Simulation summary

With r2SCAN+D4, we obtain for rhombohedral TiCoO3 [R-3] (remark: the highest of several in any direction; with HSE06's ε∞) a zone-centre longitudinal optic mode frequency of 781 cm^-1.